SrPt3In3 [Pmmn] was studied in r²SCAN, where its ħω_p (intraband, unscreened) equals 4.75 eV, its lowest unscreened intraband plasma energy over electric-field directions equals 3.36 eV, its lowest plasmon frequency equals 11.58 eV, its localized surface plasmon resonance quality factor −ε1/ε2 at 633 nm equals 0.74, its solar energy absorption of an opaque layer equals 32 % and its T_lum (film thickness 10 nm) equals 35 %.

Y2NiRuGa4 [Amm2] was studied in r²SCAN, where its ħω_p (intraband, unscreened) equals 3.59 eV, its lowest unscreened intraband plasma energy over electric-field directions equals 2.57 eV, its lowest plasmon frequency equals 14.51 eV, its solar energy absorption of an opaque layer equals 43 %, its T_lum (film thickness 10 nm) equals 27 % and its energy width ΔE of the hyperbolic window equals 0.00 eV.

Sm-type yttrium [R-3m] was studied in r²SCAN, where its ħω_p (intraband, unscreened) equals 2.67 eV, its lowest unscreened intraband plasma energy over electric-field directions equals 1.45 eV, its lowest plasmon frequency equals 11.91 eV, its localized surface plasmon resonance quality factor −ε1/ε2 at 633 nm equals 0.11, its solar energy absorption of an opaque layer equals 45 % and its T_lum (film thickness 10 nm) equals 27 %.

Within r²SCAN, ζ-Pu3Ga is found to have a ħω_p (intraband, unscreened) of 3.02 eV, a lowest plasmon frequency of 11.92 eV, a localized surface plasmon resonance quality factor −ε1/ε2 at 633 nm of 0.13, a solar energy absorption of an opaque layer of 39 %, a T_lum (film thickness 10 nm) of 16 % and an absorptive part ε2 of the interband dielectric function averaged from 800 to 2500 nm of 41.

Within r²SCAN, BaAu2GaSn [P4/nmm] is found to have a ħω_p (intraband, unscreened) of 4.67 eV, a lowest unscreened intraband plasma energy over electric-field directions of 4.02 eV, a lowest plasmon frequency of 10.86 eV, a localized surface plasmon resonance quality factor −ε1/ε2 at 633 nm of 0.35, a solar energy absorption of an opaque layer of 39 % and a T_lum (film thickness 10 nm) of 28 %.

Within r²SCAN, Zn4GaAl5 [C2/m] is found to have a ħω_p (intraband, unscreened) of 10.98 eV, a lowest unscreened intraband plasma energy over electric-field directions of 9.39 eV, a lowest plasmon frequency of 14.32 eV, a localized surface plasmon resonance quality factor −ε1/ε2 at 633 nm of 2.7, a solar energy absorption of an opaque layer of 8 % and a T_lum (film thickness 10 nm) of 10 %.

Within r²SCAN, Ca2LaMg2In2 [R-3m] is found to have a ħω_p (intraband, unscreened) of 2.44 eV, a lowest unscreened intraband plasma energy over electric-field directions of 2.08 eV, a lowest plasmon frequency of 10.74 eV, a solar energy absorption of an opaque layer of 47 %, a T_lum (film thickness 10 nm) of 28 % and an energy width ΔE of the hyperbolic window of 0.00 eV.

Y4CuAg [P4/mmm] was studied in r²SCAN, where its ħω_p (intraband, unscreened) equals 2.69 eV, its lowest unscreened intraband plasma energy over electric-field directions equals 1.54 eV, its lowest plasmon frequency equals 11.86 eV, its localized surface plasmon resonance quality factor −ε1/ε2 at 633 nm equals 0.31, its solar energy absorption of an opaque layer equals 43 % and its T_lum (film thickness 10 nm) equals 36 %.

Tl3Se2S [Immm] was studied in r2SCAN+rVV10, where its ħω_p (intraband, unscreened) equals 5.32 eV, its lowest unscreened intraband plasma energy over electric-field directions equals 3.81 eV, its lowest plasmon frequency equals 1.64 eV, its spectral width of the transmission window above the plasmon equals 0.00 eV, its solar energy absorption of an opaque layer equals 43 % and its T_lum (film thickness 10 nm) equals 24 %.

Within r²SCAN, PdPtCu2 [R3m] is found to have a ħω_p (intraband, unscreened) of 6.63 eV, a lowest unscreened intraband plasma energy over electric-field directions of 5.08 eV, a localized surface plasmon resonance quality factor −ε1/ε2 at 633 nm of 0.58, a solar energy absorption of an opaque layer of 30 %, a T_lum (film thickness 10 nm) of 25 % and an energy width ΔE of the hyperbolic window of 0.00 eV.

CaZrAl4 [F-43m] was studied in r²SCAN, where its ħω_p (intraband, unscreened) equals 3.28 eV, its lowest plasmon frequency equals 14.78 eV, its solar energy absorption of an opaque layer equals 45 %, its T_lum (film thickness 10 nm) equals 13 % and its absorptive part ε2 of the interband dielectric function averaged from 800 to 2500 nm equals 26.

Within r²SCAN, Y6CS5 [C2/m] is found to have a ħω_p (intraband, unscreened) of 4.46 eV, a lowest unscreened intraband plasma energy over electric-field directions of 4.17 eV, a lowest plasmon frequency of 2.23 eV, a spectral width of the transmission window above the plasmon of 0.00 eV, a localized surface plasmon resonance quality factor −ε1/ε2 at 633 nm of 1.3 and a solar energy absorption of an opaque layer of 42 %.

Within r²SCAN, Ir2CrAl [I4/mmm] is found to have a ħω_p (intraband, unscreened) of 3.05 eV, a lowest plasmon frequency of 21.38 eV, a solar energy absorption of an opaque layer of 43 %, a T_lum (film thickness 10 nm) of 14 % and an absorptive part ε2 of the interband dielectric function averaged from 800 to 2500 nm of 25.

Within r²SCAN, Sc3BiAsO [P2_1/m] is found to have a ħω_p (intraband, unscreened) of 2.05 eV, a lowest unscreened intraband plasma energy over electric-field directions of 1.45 eV, a lowest plasmon frequency of 14.84 eV, a solar energy absorption of an opaque layer of 63 %, a T_lum (film thickness 10 nm) of 35 % and an energy width ΔE of the hyperbolic window of 0.00 eV.

Ca4RhZn3 [Pmm2] was studied in r²SCAN, where its ħω_p (intraband, unscreened) equals 3.60 eV, its lowest unscreened intraband plasma energy over electric-field directions equals 2.60 eV, its lowest plasmon frequency equals 10.36 eV, its localized surface plasmon resonance quality factor −ε1/ε2 at 633 nm equals 0.78, its solar energy absorption of an opaque layer equals 33 % and its T_lum (film thickness 10 nm) equals 40 %.

Cu2Al5 [C2/c] was studied in r²SCAN, where its ħω_p (intraband, unscreened) equals 5.67 eV, its lowest unscreened intraband plasma energy over electric-field directions equals 4.75 eV, its lowest plasmon frequency equals 15.67 eV, its localized surface plasmon resonance quality factor −ε1/ε2 at 633 nm equals 0.52, its solar energy absorption of an opaque layer equals 24 % and its T_lum (film thickness 10 nm) equals 9 %.

Y4Mg3Zn [P4/mmm] was studied in r²SCAN, where its ħω_p (intraband, unscreened) equals 3.08 eV, its lowest plasmon frequency equals 11.78 eV, its localized surface plasmon resonance quality factor −ε1/ε2 at 633 nm equals 0.15, its solar energy absorption of an opaque layer equals 44 %, its T_lum (film thickness 10 nm) equals 29 % and its energy width ΔE of the hyperbolic window equals 0.00 eV.

SrNi2P2 [P4/nmm] was studied in r²SCAN, where its ħω_p (intraband, unscreened) equals 4.27 eV, its lowest unscreened intraband plasma energy over electric-field directions equals 2.81 eV, its lowest plasmon frequency equals 16.56 eV, its localized surface plasmon resonance quality factor −ε1/ε2 at 633 nm equals 0.46, its solar energy absorption of an opaque layer equals 44 % and its T_lum (film thickness 10 nm) equals 48 %.

Hf2MoIr [P4/mmm] was studied in r²SCAN, where its ħω_p (intraband, unscreened) equals 4.72 eV, its lowest unscreened intraband plasma energy over electric-field directions equals 4.15 eV, its lowest plasmon frequency equals 13.91 eV, its localized surface plasmon resonance quality factor −ε1/ε2 at 633 nm equals 0.13, its solar energy absorption of an opaque layer equals 40 % and its T_lum (film thickness 10 nm) equals 27 %.

Within r²SCAN, TaPd8 [I4/mmm] is found to have a ħω_p (intraband, unscreened) of 5.11 eV, a lowest unscreened intraband plasma energy over electric-field directions of 4.83 eV, a lowest plasmon frequency of 8.67 eV, a localized surface plasmon resonance quality factor −ε1/ε2 at 633 nm of 0.05, a solar energy absorption of an opaque layer of 36 % and a T_lum (film thickness 10 nm) of 17 %.

Within r²SCAN, Co2Sc3B2N3 [I4/mmm] is found to have a ħω_p (intraband, unscreened) of 3.01 eV, a lowest unscreened intraband plasma energy over electric-field directions of 2.28 eV, a lowest plasmon frequency of 11.82 eV, a solar energy absorption of an opaque layer of 57 %, a T_lum (film thickness 10 nm) of 37 % and an energy width ΔE of the hyperbolic window of 0.00 eV.

Ti2PtCuGa2 [P-6m2] was studied in r²SCAN, where its ħω_p (intraband, unscreened) equals 3.76 eV, its lowest unscreened intraband plasma energy over electric-field directions equals 3.04 eV, its lowest plasmon frequency equals 15.45 eV, its solar energy absorption of an opaque layer equals 47 %, its T_lum (film thickness 10 nm) equals 25 % and its energy width ΔE of the hyperbolic window equals 0.00 eV.

titanium monosilicide [Cmcm] was studied in r²SCAN, where its ħω_p (intraband, unscreened) equals 3.09 eV, its lowest unscreened intraband plasma energy over electric-field directions equals 2.95 eV, its lowest plasmon frequency equals 18.79 eV, its solar energy absorption of an opaque layer equals 45 %, its T_lum (film thickness 10 nm) equals 27 % and its energy width ΔE of the hyperbolic window equals 0.00 eV.

Within r²SCAN, BaSrPd2In2 [P-3m1] is found to have a ħω_p (intraband, unscreened) of 4.48 eV, a lowest unscreened intraband plasma energy over electric-field directions of 2.56 eV, a lowest plasmon frequency of 9.57 eV, a localized surface plasmon resonance quality factor −ε1/ε2 at 633 nm of 1.2, a solar energy absorption of an opaque layer of 35 % and a T_lum (film thickness 10 nm) of 54 %.

ZrNi4Zn3 [Pmma] was studied in r²SCAN, where its ħω_p (intraband, unscreened) equals 3.31 eV, its lowest unscreened intraband plasma energy over electric-field directions equals 2.09 eV, its lowest plasmon frequency equals 14.23 eV, its localized surface plasmon resonance quality factor −ε1/ε2 at 633 nm equals 0.02, its solar energy absorption of an opaque layer equals 41 % and its T_lum (film thickness 10 nm) equals 23 %.

CmPt2 [Fd-3m] was studied in r²SCAN, where its ħω_p (intraband, unscreened) equals 3.14 eV, its lowest unscreened intraband plasma energy over electric-field directions equals 3.01 eV, its lowest plasmon frequency equals 13.71 eV, its solar energy absorption of an opaque layer equals 42 %, its T_lum (film thickness 10 nm) equals 19 % and its absorptive part ε2 of the interband dielectric function averaged from 800 to 2500 nm equals 40.

Cu3Au-type Ni3In was studied in r²SCAN, where its ħω_p (intraband, unscreened) equals 4.50 eV, its lowest plasmon frequency equals 13.85 eV, its localized surface plasmon resonance quality factor −ε1/ε2 at 633 nm equals 0.77, its solar energy absorption of an opaque layer equals 33 %, its T_lum (film thickness 10 nm) equals 29 % and its absorptive part ε2 of the interband dielectric function averaged from 800 to 2500 nm equals 57.

YPd3Au4 [I4/mmm] was studied in r²SCAN, where its ħω_p (intraband, unscreened) equals 3.81 eV, its lowest unscreened intraband plasma energy over electric-field directions equals 3.23 eV, its solar energy absorption of an opaque layer equals 41 %, its T_lum (film thickness 10 nm) equals 25 %, its energy width ΔE of the hyperbolic window equals 0.00 eV and its absorptive part ε2 of the interband dielectric function averaged from 800 to 2500 nm equals 39.

Within r²SCAN, Cu3Co3S8 [R-3m] is found to have a ħω_p (intraband, unscreened) of 2.44 eV, a lowest unscreened intraband plasma energy over electric-field directions of 2.33 eV, a lowest plasmon frequency of 21.51 eV, a solar energy absorption of an opaque layer of 55 %, a T_lum (film thickness 10 nm) of 28 % and an energy width ΔE of the hyperbolic window of 0.00 eV.

Within r²SCAN, Hf2NbGe [P4/mmm] is found to have a ħω_p (intraband, unscreened) of 4.11 eV, a lowest unscreened intraband plasma energy over electric-field directions of 3.76 eV, a lowest plasmon frequency of 18.98 eV, a solar energy absorption of an opaque layer of 44 %, a T_lum (film thickness 10 nm) of 23 % and an energy width ΔE of the hyperbolic window of 0.00 eV.

Within r²SCAN, ZnGa12Al7 [R-3] is found to have a ħω_p (intraband, unscreened) of 6.79 eV, a lowest unscreened intraband plasma energy over electric-field directions of 6.43 eV, a lowest plasmon frequency of 14.22 eV, a localized surface plasmon resonance quality factor −ε1/ε2 at 633 nm of 2.2, a solar energy absorption of an opaque layer of 10 % and a T_lum (film thickness 10 nm) of 9 %.

Ca2AgSn [Fm-3m] was studied in r²SCAN, where its ħω_p (intraband, unscreened) equals 4.08 eV, its lowest plasmon frequency equals 11.11 eV, its onset of interband transitions equals 0.47 eV, its localized surface plasmon resonance quality factor −ε1/ε2 at 633 nm equals 0.05, its solar energy absorption of an opaque layer equals 47 % and its T_lum (film thickness 10 nm) equals 31 %.